* ScTiP2 [R-3m], at 5 GPa: DFT (r2SCAN) cell volume per atom 16.3 Å^3/atom
* trigonal HgZn3Se2Te2 [P3m1]: DFT (LDA) cell volume per atom 26.1 Å^3/atom